Calculated properties

formula	symmetry	case	functional	remark	result
Ba₂Pt₂Al	R3̄m	-	r2SCAN	-	electronic density of states near the Fermi level (within about 0.2 eV) 0.675 states/eV per atom
Rh2B	Pnnm	-	BLYP	-	electronic density of states near the Fermi level (within about 0.2 eV) 0.856 states/eV per atom
Mg₅AgIn₄	P4/mmm	(110) slab, 9.2 Å film	LDA	-	electronic density of states near the Fermi level (within about 0.2 eV) 0.430 states/eV per atom
AuIn3	Pmmn	(001) surface, 18.1 Å film	HSE06	doubtful	electronic density of states near the Fermi level (within about 0.2 eV) 0.316 states/eV per atom
BaIrGa₂	P6₃/mmc	(101̄0) slab, 11.1 Å film	HSE06	-	electronic density of states near the Fermi level (within about 0.2 eV) 0.568 states/eV per atom
MnFe₃Co	Imm2	(100) slab, 3.6 Å film	r2SCAN	-	electronic density of states near the Fermi level (within about 0.2 eV) 0.663 states/eV per atom; spin polarization ratio near the Fermi energy -59.36 %; maximum spin magnetic moment on a single atom 3.876 Bohr magnetons
HfPdCuSi2	I-4m2	-	HSE06	-	electronic density of states near the Fermi level (within about 0.2 eV) 0.204 states/eV per atom
Co₂Ga₂Ge	P3̄m1	(101̄0) slab, 3.4 Å film	PBEsol	-	electronic density of states near the Fermi level (within about 0.2 eV) 0.836 states/eV per atom
Co4PtNi2	R3m	(11-20) surface, 5.1 Å film	r2SCAN	-	electronic density of states near the Fermi level (within about 0.2 eV) 0.866 states/eV per atom; spin polarization ratio near the Fermi energy -59.80 %; maximum spin magnetic moment on a single atom 2.142 Bohr magnetons
TiV₂NiSi₂	R3̄m	(112̄0) slab, 7.4 Å film	LDA	-	electronic density of states near the Fermi level (within about 0.2 eV) 1.072 states/eV per atom
Ca₂Mg₅Y	I4/mmm	(100) slab, 10.7 Å film	r2SCAN	-	electronic density of states near the Fermi level (within about 0.2 eV) 0.704 states/eV per atom
Ag₈In	I4/mmm	(001) slab, 4.1 Å film	PBEsol	doubtful	electronic density of states near the Fermi level (within about 0.2 eV) 0.382 states/eV per atom
VMo₄Si₃	-	film with its surfaces parallel to the (101) planes, about 11 Å thick (on the ordered crystal's own axes)	HSE06	-	electronic density of states near the Fermi level (within about 0.2 eV) 0.560 states/eV per atom
tetragonal CsO2	I4/mmm	(001) surface, 17.9 Å film	r2SCAN+D3(BJ)	-	electronic density of states near the Fermi level (within about 0.2 eV) 2.383 states/eV per atom
Fe₂CoNi₃	Cmmm	(100) slab, 6.9 Å film	HSE06	-	electronic density of states near the Fermi level (within about 0.2 eV) 0.258 states/eV per atom; maximum spin magnetic moment on a single atom 3.390 Bohr magnetons
CoPt₂Ni₃	P3̄m1	(101̄0) slab, 9.1 Å film	PBEsol	-	electronic density of states near the Fermi level (within about 0.2 eV) 1.401 states/eV per atom; spin polarization ratio near the Fermi energy -67.53 %; maximum spin magnetic moment on a single atom 2.027 Bohr magnetons